Computed values

formula; method; result
threefold vacancy beside Mg in HfO2 at Δμ(O) = −4.5 eV; VASP (HSE06 single points, Freysoldt); "thermal ionisation energy of the first trapped electron 1.29 eV; optical trap energy of the first electron 2.45 eV; effective correlation energy U 0.719 eV; BE 1.87 eV"
fourfold vacancy in Y2O3 at Δμ(O) = −3 eV; VASP (PBEsol, Makov-Payne); "thermal ionisation energy of the first trapped electron 2.10 eV; optical trap energy of the first electron 2.92 eV; BE 0.000 eV"
4-fold coordinated vacancy with a neighboring Ti atom in ZrO2 at a relative chemical potential Δμ(O) of −2 eV; our DFT code (r²SCAN, Freysoldt); "thermal ionisation energy of the first trapped electron 1.46 eV; structural relaxation energy associated with the first electron 1.01 eV; optical trap energy of the first electron 2.47 eV; effective correlation energy U 0.257 eV"